Computed values

When trigonal C2 Si1 W1 (#156) ((0001) biaxial strain ε$_{∥}$ = -0.5%, ordered-cell indexing) is calculated with PBE, the density of states within about 0.4 eV of the Fermi energy is 0.335 states/eV per atom.
We ran PBEsol+U on the (100) surface plane of TiO$_{2}$(B) (#12) (5.8 Å thick layer) and found that its valence band maximum below the vacuum level is 7.76 eV. Experimentally, TiO2 (anatase, I41/amd) has an ionisation energy of 7.3 eV (valence band maximum relative to vacuum).
We ran PBEsol on the (010) surface plane of orthorhombic Si4 V1 W1 (#65) (7.8 Å thick layer) and found that its average nearest-neighbour interatomic distance is 2.506 angstrom, its separation of the film's two opposite outermost atomic planes is 6.279 angstrom and its minimum interatomic distance is 2.486 angstrom.
We ran PBEsol on the (110) surface plane of rocksalt SnSe (#225) (6.3 Å thick layer) and found that its average nearest-neighbour interatomic distance is 2.890 angstrom, its separation of the film's two opposite outermost atomic planes is 4.062 angstrom and its minimum interatomic distance is 2.857 angstrom.